DFT results

crystal; symmetry; theory; computed band gap [eV]; experiment
Cd1 Cs2 Ge3 Se8; P2_12_12_1; rVV10; 1.0; band gap 2.49 eV (orthorhombic)